Computed values

crystal  symmetry  system  method  remark  directionally averaged hole effective mass (harmonic mean) [mₑ]
ScAgP2S6  P-31c  sheet, 2 layers  DFT (LDA)  doubtful: the k-points may have missed a band edge, or a crossing of bands  1.551